r²SCAN+rVV10 run on Cs3C8 (P-6m2) finished: formation energy from the elements = -0.1 eV/atom
r²SCAN run on Rb6BaBi4Zr4O18 (P2/m, No. 10) finished: formation energy from the elements = -2.4 eV/atom
HSE06+D3 run on HgCdGeS4 (I-4) finished: formation energy from the elements = -0.5 eV/atom
r²SCAN run on NaTa14Nb4S4 (P4/mmm, No. 123) finished: formation energy from the elements = -0.4 eV/atom
HSE run on hafnium pyrovanadate (HfV2O7) (Pa-3, No. 205) finished: formation energy from the elements = -2.8 eV/atom
r²SCAN run on ZrO2 (Pbcn) finished: formation energy from the elements = -3.7 eV/atom [measured: ZrO2 (monoclinic, P21/c): formation enthalpy = -261.5 kcal/mol (298 K)]
r²SCAN+rVV10 run on Lu2Y2C3 (Cmmm, No. 65) finished: formation energy from the elements = -0.4 eV/atom
HSE run on Mg2Zn2Ti3O10 (C2/c, No. 15) finished: formation energy from the elements = -2.7 eV/atom